Computed values

We ran HSE06 on BaIn4P2 (space group C2/m) and found that its density of states within about 0.2 eV of the Fermi level is 0.327 states/eV per atom.
We ran r²SCAN on NbNiSi3 (space group Cmmm) (+1.6% uniaxial strain along [001], other dimensions held) and found that its density of states within about 0.2 eV of the Fermi level is 0.474 states/eV per atom, its energy relative to the unstrained cell is 2.838 meV/atom and its uniaxial stress, positive in tension is 3.903 GPa.
We ran HSE06+D3 on C8H12S4 (space group P-1) and found that its lattice constant a is 6.636 Å, its lattice constant b is 6.786 Å, its lattice constant c is 6.956 Å, its density is 1.429 g/cm³, its mean distance to the nearest neighbour is 1.248 Å and its shortest distance from C to its first shell of neighbours is 1.089 Å.
We ran HLE17 on Pt2SnGeSe2 (space group P21) and found that its calculated band gap is 0.0 eV.